aqueous-phase oxidation of Ge(SiH<sub>3</sub>)<sub>2</sub>(OH)-SiH<sub>3</sub> at its Ge-Si bond by a peracetic acid/HF mixture (SiGe cluster model), 3 further explicit waters, etchant at 1 mol/L, its parts already together, one-step oxidation / ωB97M-V/SMD//B3LYP-D4 (remark: this method missed its lab check) / electronic energy of the pre-reaction complex with respect to the separated reactants: -42.9 kJ/mol / electronic energy of the transition state relative to the separated reactants (Ge-O forms, Si-O forms, Ge-Si breaks, O-O breaks and H transfer): 12.6 kJ/mol / electronic energy ΔE of the product complex referenced to the free reactants: -499.9 kJ/mol